Co₃PdNi(001) surface (Cmcm, #63), 8.1 Å film; PBEsol; theoretical VBM–CBM gap: 0.0 eV
K₂Li₂SnTe₄(110) surface (Fmm2, #42), 13.0 Å film; HSE06; theoretical VBM–CBM gap: 2.0 eV
AgCuHgSiS₄(100) surface (I4̄, #82), 11.0 Å film; r2SCAN; theoretical VBM–CBM gap: 0.0 eV
Nb₃VO₈ (Pm, #6); HSE06; theoretical VBM–CBM gap: 0.0 eV
CrSi(101) surface (P4/nmm, #129), 10.3 Å film; SCAN+rVV10; theoretical VBM–CBM gap: 0.0 eV [expt.: bulk CrSi (P213): band gap = 0 eV (metallic, no gap)]
Pt₃Ni₇ (Pmm2, #25); HISS; theoretical VBM–CBM gap: 0.0 eV
Ti₅NbTa₂C₆ (Amm2, #38); r2SCAN; theoretical VBM–CBM gap: 0.0 eV
Cs₂OsCl₅Br(100) surface (I4mm, #107), 3.6 Å film; HSE12s; theoretical VBM–CBM gap: 2.0 eV
AgCu₄ (P4/mmm, #123); r2SCAN; theoretical VBM–CBM gap: 0.0 eV
Cs2RbFeF6 (Fm-3m); HSE06; theoretical VBM–CBM gap: 5.3 eV
CaMgPd(100) surface (Pnma, #62), 14.5 Å film; HSE06; theoretical VBM–CBM gap: 0.0 eV
Y₈Al(101) surface (I4/mmm, #139), 8.7 Å film; r2SCAN; theoretical VBM–CBM gap: 0.0 eV
Th₂N₂S (P3̄m1, #164); HISS+SOC; theoretical VBM–CBM gap: 2.8 eV
PdTeSe (P21/m), (010) surface, 5.9 Å film; PBEsol; theoretical VBM–CBM gap: 0.0 eV
Ti₆Ga₂Se (Fm3̄m, #225); HSE06 (remark: doubtful: the gap is so narrow that the bands may be crossed or inverted); theoretical VBM–CBM gap: 0.1 eV
InAl₄As₃Sb₂(010) surface (Cm, #8), 8.4 Å film; HSE12; theoretical VBM–CBM gap: 1.8 eV
YSc2N3 (P4/nmm); HSE06; theoretical VBM–CBM gap: 1.0 eV
SrMgAu₂Ge₂(112̄0) surface (P3̄m1, #164), 4.4 Å film; r2SCAN+SOC; theoretical VBM–CBM gap: 0.0 eV
La₂Hf₂O₅Se₂(101) surface (I4/mmm, #139), 12.0 Å film; HSE06; theoretical VBM–CBM gap: 2.6 eV
MoMnIrSi (F-43m), (110) surface, 6.3 Å film; PBEsol+DMFT; theoretical VBM–CBM gap: 0.0 eV
CoPTe (Pbca, #61); GW (G0W0@PBEsol); theoretical VBM–CBM gap: 0.6 eV
MgPtIn₄(100) surface (I4/mcm, #140), 6.9 Å film; HSE06; theoretical VBM–CBM gap: 0.0 eV
TaHf₂S₄TeSe (Cm, #8); HISS; theoretical VBM–CBM gap: 0.0 eV
TlSe-type InGaSe₂(100) surface, 4.1 Å film; PBEsol (remark: doubtful: the gap is so narrow that the bands may be crossed or inverted); theoretical VBM–CBM gap: 0.1 eV